Computed values

According to M05, Cd5SSe2Te2 [R3m, rhombohedral] (on the lattice of Hg5SSe2Te2) has a calculated energy gap of 1.97 eV.
At the rSCAN level, ZrPtAl [P-62m, hexagonal] (remark: doubtful: it relaxed to a cell whose proportions differ from the given one's by over 8%) shows an electronic density of states near the Fermi level (within about 0.2 eV) of 0.582 states/eV per atom.
According to PBEsol, AlPS4 [I-4] has a θD from the mean sound velocity of 311.0 K.
According to rVV10, As4SeS [P-1, triclinic] has a bulk modulus K of 24 GPa.
At the PBEsol level, SrCuSn [P6_3/mmc, hexagonal] shows a calculated energy gap of 0.00 eV.
At the HSE06 level, ScAl2N3 [I-4m2, tetragonal] (-2.25% uniaxial strain along [100], other dimensions held) shows a calculated energy gap of 3.54 eV.
According to LDA+SOC, RaCd2Sb2 [P-3m1] (at 6 GPa) has a mean atomic volume of 28.5 Å³/atom.
At the r2SCAN level, MgSnS2 [P3m1, trigonal] shows a mean atomic volume of 24.8 Å³/atom.